Simulation summary

Task: estimate the HSE06 hybrid DFT result for the neutral Si vacancy (V_Si) (site 3 of 5) in trigonal C6 Si5 Sn1 in P3m1 (48 atoms per supercell).
Answer: calculated occupied-unoccupied gap 0.051 eV, total magnetization of the cell 0.002 Bohr magnetons and largest single-site spin moment (m_max) 0.177 Bohr magnetons

Q: What does DFT-LDA give for Si substituting for In (next to 1 Ga and 3 Te) in In3GaTe2Se2 in P3m1 (8.33% Si)?
A: The calculated occupied-unoccupied gap is 0.000 eV.

Task: estimate the HSE03 result for a substitutional F impurity (F_C) in a sheet of carbon (at an equibiaxial in-plane strain of +3.2%, 1 of every 32 replaced).
Answer: calculated occupied-unoccupied gap 0.759 eV, total magnetization of the cell 1 Bohr magnetons and largest single-site spin moment (m_max) 0.158 Bohr magnetons

Q: What does mBJ give for Mo-site Bi (Bi_Mo) in 2H-molybdenum(IV) selenide ((0001)-oriented, in-plane biaxial strain of +3%, 1 of 8 sites doped)?
A: The calculated occupied-unoccupied gap is 0.000 eV.

Task: estimate the TASK result for triclinic C1 Ge5 Si4 Sn2 in P1.
Answer: calculated occupied-unoccupied gap 0.191 eV

Task: estimate the DFT-LDA result for Mn substituting for Si in Ge2Si in Cm (1 in 10).
Answer: calculated occupied-unoccupied gap 0.000 eV

Task: estimate the HSEsol result for a neutral Se antisite on the Te site (Se_Te) (next to 1 Cd and 3 Hg) in trigonal Cd1 Hg2 Se1 Te2 in P3m1 (24 atoms per supercell).
Answer: calculated occupied-unoccupied gap 0.000 eV

Q: What does DFT (PBEsol) give for neutral Li at an interstitial site (Li_i) in tetragonal cobalt difluoride in P42/mnm (-1.6% biaxial strain in the (001) plane, 24-atom supercell)?
A: The calculated occupied-unoccupied gap is 0.000 eV.